DFT results

When the initial uptake of tetrakis(dimethylamido)hafnium after the inhibitor methanesulfonic acid (100 Pa; a layer with a one-molecule gap in each cell wherever it stays) on bare Cu(111) vs. a-SiO2 (4.1 OH/nm²) (precursor pressure at the surface 10 Pa) is calculated with transition-state theory on rev-vdW-DF2//r2SCAN+rVV10 (no better than guessing on published processes) (remark: this method missed its lab check on sticking probabilities; first steps on ideal surfaces, not a film's selectivity; one patch of a glass that a learned potential made; the slab has a lower form; this approach missed its lab check on selectivity; uptake on Cu(111) is rough; uptake on SiO2 is rough), the log10 of the uptake rate on Cu(111) over that on SiO2 (150 °C) is 2.0.